Calculated properties

formula  space group  theory  E_f [eV per atom]
Ta2Ni3PdAu2  C222  GGA-PBEsol  -0.23